CAM-B3LYP run on potassium lanthanum terbium sulfide (K₃LaTb₂S₆) (space group C2/m) (remark: doubtful: it includes the strain energy of another functional's geometry) finished: enthalpy of mixing ΔH_mix from the R3̄m end members KTbS₂ and KLaS₂ = 5.147 meV/atom